An O atom (neighbours Ga at 1.81 Å (which has 3 O), Zn at 2.01 Å (4 O), In at 2.11 Å (5 O); 4.11 Å from the defect) at an O vacancy holding one H (charge 0; as H on metal; the missing O was bonded to 1 Ga and 2 Zn; nearest metals Zn at 1.9 Å, Ga at 1.9 Å, Zn at 2.2 Å, Ga at 2.8 Å and Zn at 2.9 Å) in amorphous InGaZnO4 was studied in HSE06 on r2SCAN geometries (remark: not checked against measurements; a learned potential made the glass; the structure isn't a minimum in HSE06; this form is never the stable one in HSE06), where its A$_{iso}$(¹⁷O) equals -38.9 MHz, its ¹⁷O hyperfine tensor eigenvalue closest to zero equals -25.0 MHz, its ¹⁷O hyperfine principal value (intermediate in magnitude) equals -25.4 MHz and its principal value of A(¹⁷O) with the largest magnitude equals -66.4 MHz.